Simulation summary

LuSeBr [Pmmn]; optB86b-vdW; formation energy -1.84 eV/atom